[PBEsol] AuIn2SnBi intermetallic (space group P3m1): lowest optical phonon at the zone centre (negative if imaginary) = 48.59 cm⁻¹
[EAM (force field)] FeNi5 (space group Pmmm): lowest optical phonon at the zone centre (negative if imaginary) = 100.3 cm⁻¹
[PBEsol] yttrium bismuth sulfide Y3Bi2S (space group P-3m1): lowest optical phonon at the zone centre (negative if imaginary) = 71.97 cm⁻¹
[MACE-MPA-0 (machine-learned potential)] cesium thallium chloride Cs4TlCl5 (space group I4): lowest optical phonon at the zone centre (negative if imaginary) = 31.77 cm⁻¹
[r2SCAN] hafnium cobalt arsenide HfCo4As2 (space group P4_2/mnm) (remark: doubtful): lowest optical phonon at the zone centre (negative if imaginary) = 75.62 cm⁻¹
[PET-OMat-S (machine-learned potential)] La4CSe3 (space group P2/c): lowest optical phonon at the zone centre (negative if imaginary) = 61.53 cm⁻¹
[PBEsol] Hf2VCN2 (space group P3m1): lowest optical phonon at the zone centre (negative if imaginary) = 101.9 cm⁻¹
[PET-MAD-S 1.6+D3(BJ) (machine-learned potential)] NbS2F2 (space group P-1): lowest optical phonon at the zone centre (negative if imaginary) = 113.3 cm⁻¹
[PET-OMAD-S (machine-learned potential)] IrRh2Zn intermetallic (space group I-4m2): lowest optical phonon at the zone centre (negative if imaginary) = 158.7 cm⁻¹
[PET-OMAD-S+D3(BJ) (machine-learned potential)] Zn3Cd2S3Se2 (space group Imm2): lowest optical phonon at the zone centre (negative if imaginary) = 40.05 cm⁻¹
[PBEsol] strontium hafnium bismuth oxide Sr2HfBiO6 (space group P2_1/c): lowest optical phonon at the zone centre (negative if imaginary) = 71.75 cm⁻¹
[MACE-MPA-0 (machine-learned potential)] Sr2Pd2Zn3 (space group C2/m): lowest optical phonon at the zone centre (negative if imaginary) = 62.45 cm⁻¹